Calculated properties

We ran r²SCAN+rVV10//rev-vdW-DF2 on CH3CH(CH3)OH(a) → CH3C(CH3)OH(a) + H(a) on the Ir(111) surface with a preadsorbed chlorine density of 7.8 atoms/nm² (surface cell area 1.03 nm²) (remark: the same calculation in rev-vdW-DF2 missed its lab check on clean surfaces' barriers; the layer rearranges into a higher form than its reference, and a lower one may exist; the barrier may be too high, as the path starts above the reactants' lowest state; the search may have missed a lower arrangement of the layer; the barrier may be too low, as DFT didn't follow the whole path) and found that its forward barrier E_a,fwd, referenced to the adsorbed reactant is 0.78 eV. When H loss from adsorbed HCOOH to give HCOO* and H* on Rh(211) after preadsorption of 1.7 C5H5 per nm² (surface cell area 1.78 nm²) is calculated with rev-vdW-DF2 (remark: this method missed its lab check on clean surfaces' barriers; the search may have missed a lower arrangement of the layer), the forward barrier E_a,fwd, referenced to the adsorbed reactant is 0.27 eV and the E_a,rev (from separately adsorbed products) is 1.21 eV. When the elementary step CH3CH2I* → CH2CH2I* + H* on the Ru(0001) surface precovered by 1.9 chd nm⁻² (1.59 nm² cell, chd: 1,3-cyclohexadiene) is calculated with RPBE//rev-vdW-DF2 (remark: only an estimate, as no saddle converged; a reactant or product has no intact minimum; further bonds break past the saddle), the forward barrier E_a,fwd, referenced to the adsorbed reactant is 1.30 eV. We ran rev-vdW-DF2 on the N-transfer step from adsorbed NHN to the Pt(111) surface, NHN* → NH* + N* (remark: this method missed its lab check) and found that its forward barrier E_a,fwd, referenced to the adsorbed reactant is 1.82 eV. We ran r²SCAN+rVV10//rev-vdW-DF2 on the reaction Ni(acac)2* → Ni(CH3C(O)CC(CH3)O)(acac)* + H* on Al/Ni-terminated NiAl(110) precovered with 3.0 C2H5 per nm² (1.64 nm² cell, acac: acetylacetonate) (remark: the same calculation in rev-vdW-DF2 missed its lab check on clean surfaces' barriers) and found that its forward barrier E_a,fwd, referenced to the adsorbed reactant is 2.33 eV and its ΔE_a,app (covered − clean), with gas-phase reference states is 0.18 eV. We ran RPBE//rev-vdW-DF2 on AlH* dissociation to Al* and H* on Al-terminated Ni2Al3(10-11) and found that its forward barrier E_a,fwd, referenced to the adsorbed reactant is 0.53 eV. We ran r²SCAN+rVV10//rev-vdW-DF2 on Mo(CH2CHCH2)4(ads) → Mo(CH2CHCH2)3(CH2CHCH)(ads) + H(ads) on Mo(110) at a CH2CHCH2 precoverage of 2.9 nm⁻² (surface cell area 1.75 nm²) (remark: the same calculation in rev-vdW-DF2 missed its lab check on clean surfaces' barriers; the layer rearranges into a higher form than its reference, and a lower one may exist; the search may have missed a lower arrangement of the layer; a lower path may have been missed) and found that its forward barrier E_a,fwd, referenced to the adsorbed reactant is 0.72 eV. We ran RPBE//rev-vdW-DF2 on SiH3Cl* → SiH3* + Cl* on CoSi(100) (Co/Si-terminated) with 2.6 nm⁻² of preadsorbed acetylacetonate (1.56 nm² cell, acac: acetylacetonate) (remark: the barrier may be too high, as the path starts above the reactants' lowest state; the reactant is unbound in this method, so this means little) and found that its forward barrier E_a,fwd, referenced to the adsorbed reactant is 0.98 eV. When the reaction Ti(CH2)(CH3)Cp2* → Ti(CH3)Cp2* + CH2* on Si-terminated C49-TiSi2(021) (axes a < c < b) is calculated with RPBE//rev-vdW-DF2, the forward barrier E_a,fwd, referenced to the adsorbed reactant is 0.79 eV. When the loss of one H atom from adsorbed CHCHCHCH to the Hf/N-terminated HfN(100) surface, leaving CHCHCCH* and H* is calculated with optB88-vdW//rev-vdW-DF2 (remark: the same calculation in rev-vdW-DF2 missed its lab check), the forward barrier E_a,fwd, referenced to the adsorbed reactant is 1.32 eV. When the reaction Ru(dmbd)(CO)3* → Ru(dmbd)(CO)2* + CO* on Al/Ru-terminated RuAl(110) (dmbd: 2,3-dimethylbutadiene) is calculated with r²SCAN+rVV10//rev-vdW-DF2 (remark: the same calculation in rev-vdW-DF2 missed its lab check; the slab's lower magnetic state isn't used), the forward barrier E_a,fwd, referenced to the adsorbed reactant is 0.08 eV and the transition-state energy referenced to the vapor-phase reactant is -3.50 eV. We ran RPBE//rev-vdW-DF2 on the reaction Si2Cl6* → 2 SiCl3* on Ni/Si-terminated NiSi(111) precovered with 1.9 dmap per nm² (1.54 nm² cell, dmap: 1-dimethylamino-2-propoxide) (remark: the layer has a lower arrangement that the search missed; only an estimate, as no saddle converged; the reactant is unbound in this method, so this means little) and found that its forward barrier E_a,fwd, referenced to the adsorbed reactant is 2.44 eV. We ran r²SCAN+rVV10//rev-vdW-DF2 on dissociation of adsorbed Mo(CO)6 into adsorbed Mo(CO)5 and CO on the Si-terminated (112) surface of tetragonal MoSi2 carrying 4.8 I atoms per nm² (surface cell area 1.65 nm²) (remark: the same calculation in rev-vdW-DF2 missed its lab check on clean surfaces' barriers) and found that its forward barrier E_a,fwd, referenced to the adsorbed reactant is 1.35 eV and its transition-state energy referenced to the vapor-phase reactant is 0.77 eV. We ran RPBE//rev-vdW-DF2 on the reaction SiBrI3* → SiI3* + Br* on Si-terminated ZrSi2(021) (axes c < a < b) (remark: an adsorbed state has a lower form, perhaps behind a barrier; the surface itself rearranges; only an estimate, as no saddle converged; the reactant is unbound in this method, so this means little) and found that its forward barrier E_a,fwd, referenced to the adsorbed reactant is 0.44 eV. We ran optB88-vdW//rev-vdW-DF2 on the SiH3Cl* → SiH2Cl* + H* step on Si-terminated CoSi2(111) at a CO precoverage of 3.6 nm⁻² (surface cell area 1.12 nm²) (remark: the same calculation in rev-vdW-DF2 missed its lab check on clean surfaces' barriers; DFT didn't follow the whole path) and found that its forward barrier E_a,fwd, referenced to the adsorbed reactant is 0.93 eV, its E_a,rev (from separately adsorbed products) is 1.25 eV and its transition-state energy referenced to the vapor-phase reactant is 0.44 eV.